tetragonal Pb2RuO6 (P42/mnm) was studied in DFT (r2SCAN), where its bulk modulus B equals 152 GPa.

Within DFT (r2SCAN), a (0 1 0)-oriented orthorhombic Ti3NbC4 surface (Cmmm) is found to have a specific surface energy of 1.68 J/m2.

Within DFT (r2SCAN), cubic Cu24Al7Te (Pm-3m) is found to have a cell volume per atom of 12.4 A^3/atom.

cubic NbCo (Pm-3m) was studied in DFT (r2SCAN), where its mass per unit volume equals 8.62 g/cm³, its energy of cohesion equals 5.71 eV atom⁻¹ and its density of states at the Fermi level equals 0.368 per eV per atom.

The (113) surface of Pt5InSi (P4/mmm) was studied in DFT (r2SCAN), where its work function φ equals 5.02 eV.

tetragonal La2Hf (I4/mmm) was studied in r²SCAN+rVV10, where its G-modulus equals 22 GPa and its Young's modulus of elasticity equals 56 GPa.

trigonal Sc3O (P-3m1) was studied in DFT (r2SCAN), where its theoretical bandgap energy equals 0.00 eV.

Within DFT (r2SCAN), orthorhombic CaMnGeO4 (Pnma) is found to have a mass per unit volume of 4.21 g/cm³, an energy relative to competing phases of 56 meV/atom and an energy of cohesion of 5.26 eV atom⁻¹.

Within DFT (r2SCAN), SrYScHf2N5 (P63mc) is found to have a G-modulus of 142 GPa and a Young's modulus of elasticity of 342 GPa.

a (2 2 1)-oriented monoclinic Tl7ReP8O16F16 surface (C2/m) was studied in r²SCAN+rVV10 (remark: perhaps lowered by a distortion), where its specific surface energy equals 0.27 J/m2.

H in an interstitial position in rhombohedral Sn2TeI2 (R-3m) was studied in the study of a defect (r²SCAN+rVV10, against HSE06's band edges), where its E_form (mid-gap Fermi level, growth conditions favoring the defect) equals 1.49 eV.

Within DFT (r2SCAN), tetragonal Bi2MgO6 (P42/mnm) is found to have an enthalpy of formation of -1.39 eV atom⁻¹.

Within r²SCAN, against HSE06's band edges, vanadium substituting for Be in monoclinic BeSi2CN2 (Cm) is found to have a donor ionization energy of 0.72 eV, an acceptor energy level EA measured from the top of the valence band of 3.70 eV and an energy depth of the deepest V-related level of 1.00 eV.

Within DFT (r2SCAN), a (10-14)-oriented rhombohedral Ta2C surface (R-3m) is found to have a specific surface energy of 2.88 J/m2.

hexagonal W3TeS5 (P-62m) (start: r²SCAN) was studied in G0W0 from r²SCAN, where its minimum direct gap from r²SCAN-based G₀W₀ equals 1.23 eV and its offset of the smallest direct gap above the band gap in G0W0 starting from r2SCAN equals 0.00 eV.

Within DFT (r2SCAN), a (1 1 1)-oriented cubic Sc6Al2N surface (Fm-3m) (remark: on (111), next to Sc) is found to have a r2SCAN activation energy for dissociation of adsorbed H2 of 0.02 eV and an ETS(H2 dissociation, r²SCAN) of -0.15 eV.

Within DFT (r2SCAN), a neutral Rb-site vacancy in rhombohedral RbBa3Ir6O19 (R3) (Rb-rich) is found to have an energy of formation of 4.47 eV.

Within DFT (r2SCAN), triclinic Lu15TaW7TcO48 (P1) (remark: the magnetic order is undecided) is found to have a max. atomic moment of 1.65 μB.

Within RPA, on RPBE's structures, a (11-20)-oriented NiAs-type PtBi surface (sites: 2) is found to have an adsorption energy of CO in the random phase approximation of -0.74 eV.

orthorhombic InAl2Sb3 (Cmc21) was studied in DD-r²SCANH with spin-orbit coupling, where its theoretical bandgap energy equals 1.26 eV.

NaMoAs2 (P-6m2) was studied in r²SCAN+rVV10, where its enthalpy of formation equals -0.33 eV atom⁻¹.

Within DFT (r2SCAN), a (1 0 0)-oriented cubic RhSi surface (P213) is found to have a r2SCAN energy change on adsorption of CH4 without dissociation of -0.12 eV.

Within hybrid DFT (HSE06), In3GaO6 (Ia-3) is found to have a cell volume per atom of 12.2 A^3/atom.

orthorhombic YHO (Pnma) was studied in DFT (r2SCAN), where its self-trapped hole (STH) binding energy equals 0.29 eV and its self-trapped hole level depth equals 2.56 eV.